Computed values

* Ca₂NH (space group P3̄m1): DFT-HSE06 theoretical band gap 2.56 eV